Simulation summary

Bi2 Sn1 Te4 (I-4m2)
functional: HSE06 hybrid DFT
calculated band gap: 0.00 eV